First-principles data

Task: estimate the MACE-MPA-0 (machine-learned potential) result for Ge7Si3 [No. 160].
Answer: average volume per atom 22.4 Å^3/atom